Simulation summary

SnSi₁₁ (C222), neutral F at an interstitial site (Fᵢ), Sn-rich environment, 24 atoms per supercell / r²SCAN+rVV10 (remark: doubtful: it includes the strain energy of another functional's geometry) / ΔEf: -1.80 eV
Pt₄CuSn(100) slab (C2/m), 8.8 Å thick layer / HSE03+SOC / work function Φ: 5.06 eV